Within GGA-PBEsol, VNiRh4Ga2 (No. 123) is found to have a formation enthalpy of -0.49 eV atom⁻¹. LaSnTaO6 (P21/c) was studied in r²SCAN, where its density equals 7.43 g/cm^3, its signed distance to the hull of all other phases (positive above) equals 7 meV atom⁻¹ and its cohesive energy E_c equals 6.54 eV atom⁻¹. Y2MoFe3 (P63/mmc) was studied in GGA-PBEsol, where its density equals 7.65 g/cm^3, its signed distance to the hull of all other phases (positive above) equals 51 meV atom⁻¹ and its density of states at the Fermi level equals 0.65 per eV per atom. AlC3N5 (No. 14) was studied in r²SCAN+rVV10, where its mean atomic volume equals 9.4 Å³ per atom. Within r²SCAN+U, CrTiO4 (I-4) is found to have a mean atomic volume of 10.0 Å³ per atom. AuAl5Si4 (No. 51) was studied in r²SCAN, where its net spin moment equals 0.00 μB per atom. LuFeSi (Pnma) was studied in r²SCAN, where its maximum local magnetic moment equals 2.56 Bohr magnetons, its J_s equals 0.00 T, its magnitude of the spin polarisation of the Fermi-level density of states equals 0.00 % and its E(lowest non-FM order) − E(FM) equals -42.6 meV per magnetic atom. Within r²SCAN+rVV10, BaGeBi2 (No. 122) is found to have a formation enthalpy of -0.39 eV atom⁻¹. ThGaAl (No. 187) was studied in r²SCAN, where its density equals 8.02 g/cm^3, its signed distance to the hull of all other phases (positive above) equals -16 meV atom⁻¹, its cohesive energy E_c equals 4.77 eV atom⁻¹ and its density of states at the Fermi level equals 0.18 per eV per atom. Within r²SCAN, Ru3Au5 (P-3m1) is found to have a mean atomic volume of 16.0 Å³ per atom. FeRhAl2 (P4/mmm) (no spin) was studied in r²SCAN, where its formation enthalpy equals -0.65 eV atom⁻¹. Within r²SCAN+rVV10, As2Se3 (arsenic(III) selenide) (No. 12) is found to have a compression modulus of 28 GPa. In experiments on As2Se3 (amorphous), the bulk modulus is 14.37 GPa (298 K, adiabatic). Within r²SCAN, Nb5Te4 (No. 87) is found to have a net spin moment of 0.00 μB per atom. a (11-20)-oriented LaCuAl surface (No. 189) was studied in r²SCAN+rVV10, where its surface energy equals 1.32 J/m². Within r²SCAN+rVV10, PO2 (No. 62) is found to have a mean atomic volume of 11.9 Å³ per atom. PdRuMoO6 (P42nm) was studied in r²SCAN, where its net spin moment equals 0.00 μB per atom. Within HSE, LaTaTcO6 (No. 1) is found to have a theoretical bandgap energy of 1.85 eV. Within r²SCAN, PdSc2O4 (No. 64) is found to have a net spin moment of 0.00 μB per atom. CuHgO2 (C2/m) was studied in r²SCAN+U, where its mean atomic volume equals 13.8 Å³ per atom. a (130)-oriented Tc2MnB surface (No. 63) was studied in r²SCAN, where its surface energy equals 2.79 J/m². ordered As2Se1.5S1.5 (No. 157) was studied in HSE, where its theoretical E_g^dir equals 2.14 eV and its theoretical band gap in the presence of spin-orbit coupling equals 1.91 eV. Experimentally, As2Se1.5S1.5 (amorphous) has an optical gap of 2.0 eV. Within r²SCAN, Zn3Be2O5 (No. 4) is found to have a mean atomic volume of 9.5 Å³ per atom. Zr3O7 (Pc) was studied in r²SCAN+rVV10, where its mean atomic volume equals 12.0 Å³ per atom. Cd8O7Te (Fm-3m) was studied in r²SCAN, where its formation enthalpy equals -0.93 eV atom⁻¹.